Calculated properties

In-Ga-Zn oxide (amorphous, 1:4:1 metal atomic ratio), In atom (with a share of the trapped electrons; neighbours O at 2.25, 2.26, 2.28 and 2.28 Å; nearest metal Ga at 2.93 Å; 4.62 Å from the defect) at interstitial H (charge -1; as a hydroxyl; nearest metals Ga at 2.4 Å, In at 2.7 Å, Ga at 3.0 Å, Ga at 3.3 Å and Ga at 3.4 Å) / r²SCAN (remark: not checked against measurements; a learned potential made the glass; metals trap two of the electrons, and in HSE06 such forms are almost never as stable as charge +1; includes a lasting rearrangement of the glass; without the cell's charged background, about 0.2 eV higher per unit of positive charge; with the core hole its sign may differ) / initial-state contribution to the In 1s binding energy shift from the average over In atoms in the defect-free film: 0.41 eV / initial-state In 1s core-level binding energy shift relative to the same atom in the defect-free structure: 0.23 eV
amorphous indium gallium oxide with an atomic In:Ga ratio of 1:1, In atom (with a share of the trapped electrons; neighbours O at 2.06, 2.11 and 2.24 Å; nearest metal In at 2.79 Å; 4.55 Å from the defect) at interstitial H (charge -1; as a hydroxyl; nearest metals Ga at 2.3 Å, Ga at 2.6 Å, In at 2.6 Å, Ga at 2.7 Å and In at 2.7 Å) / r²SCAN (remark: not checked against measurements; a learned potential made the glass; metals trap two of the electrons, and in HSE06 such forms are almost never as stable as charge +1; includes a lasting rearrangement of the glass; without the cell's charged background, about 0.2 eV higher per unit of positive charge; with the core hole its sign may differ) / initial-state contribution to the In 1s binding energy shift from the average over In atoms in the defect-free film: 0.52 eV / initial-state In 1s core-level binding energy shift relative to the same atom in the defect-free structure: 0.18 eV
In-Ga-Zn oxide (amorphous, 4:1:1 metal atomic ratio), In atom (bonded to 5 O; 3.09 Å from the defect) at interstitial H (charge +1; as a hydroxyl; nearest metals In at 2.6 Å, In at 2.7 Å, In at 2.7 Å, In at 3.0 Å and In at 3.1 Å) / r²SCAN (remark: not checked against measurements; a learned potential made the glass; without the cell's charged background, about 0.2 eV higher per unit of positive charge; with the core hole its sign may differ) / initial-state contribution to the In 1s binding energy shift from the average over In atoms in the defect-free film: 0.28 eV / initial-state In 1s core-level binding energy shift relative to the same atom in the defect-free structure: 0.03 eV
amorphous form of In2O3, In atom (bonded to 5 O; 2.94 Å from the defect) at interstitial H (charge -1; as a hydroxyl; nearest metals In at 2.6 Å, In at 2.7 Å, In at 2.9 Å, In at 3.2 Å and In at 3.2 Å) / r²SCAN (remark: not checked against measurements; a learned potential made the glass; metals trap two of the electrons, and in HSE06 such forms are almost never as stable as charge +1; includes a lasting rearrangement of the glass; without the cell's charged background, about 0.2 eV higher per unit of positive charge; with the core hole its sign may differ) / initial-state contribution to the In 1s binding energy shift from the average over In atoms in the defect-free film: -0.13 eV / initial-state In 1s core-level binding energy shift relative to the same atom in the defect-free structure: 0.29 eV